Calculated properties

transition-state theory on r2SCAN+rVV10 gives the reaction O-H* + HfCp(OMe)3 → O-Hf(C5H5)(OMe)2* + MeOH (HfCp(OMe)3 = (cyclopentadienyl)trimethoxohafnium) at a full inhibitor layer of acetic acid (bound by AcOH + OH* → C2H3O2* + H2O; 3.4 per nm²), less one molecule per cell, on amorphous SiO2 with 4.1×10¹⁴ OH/cm² (A = 1.45 nm², P = 10 Pa) (remark: not checked against measurements; one patch of a glass that a learned potential made; the slab has a lower form; with estimated vibrations) a log10 of the net rate per site in s⁻¹, ignoring competing reactions (150 °C) of 2.3, a log10 of the net rate per site in s⁻¹, ignoring competing reactions (250 °C) of 0.9 and a log10 of the net rate per site in s⁻¹, ignoring competing reactions (350 °C) of 0.0.